Simulation summary

PaC [I4₁md] was studied in r2SCAN, where its atomic volume equals 16 Å3/atom.
Within phonons alone in r2SCAN, at 300 K, ScGe₂ [Cmcm] (spin-orbit: if heavy) is found to have a resistivity due to electron-phonon scattering at room temperature of 19.28 uOhm cm and a r2SCAN electron mean free path at room temperature, including any spin-orbit correction of 6.9 nm.
Within HSE06, GaGe₄As [P3m1] is found to have a computed lowest direct bandgap of 0.98 eV.
LiDy₄MgHfTaO₁₂ [P1̄] was studied in r2SCAN+rVV10, where its bulk modulus B equals 149 GPa.
Within r2SCAN with the gap of HSE06, with independent particles, LuBiCl₆ [Amm2] is found to have a 193 nm k value of the film of 1.47 and a film n at 193 nm of 1.91.
ScTiO₂(BO₃) [Cc] (temperature: 300, grain: 20) was studied in Boltzmann equation in PET-MAD, on a structure that the potential relaxed and DFT didn't, where its coherence fraction κC/κL at room temperature (MLIP, BTE) equals 11.69 %, its 4ph share of the total scattering rate of heat-carrying phonons at room temperature (phonon BTE with an ML potential) equals 4.5 %, its mean free path above which phonons carry half of the heat at room temperature (Boltzmann transport, machine-learned potential) equals 17.4 nm, its MLIP lattice thermal conductivity in the a direction at room temperature from the phonon BTE equals 5.66 W/(m K), its lattice contribution to the thermal conductivity along b at room temperature (Boltzmann transport, ML interatomic potential) equals 4.35 W/(m K) and its κL along c at room temperature (MLIP-BTE) equals 6.18 W/(m K).
Ag₂NbMo₂Te₆ [C2/m] was studied in r2SCAN+rVV10, where its E_f equals -0.2 eV per atom.
Pb2CrVO7F [P21] was studied in r2SCAN+U, where its magnetic moment per atom equals 0.0 μB per atom.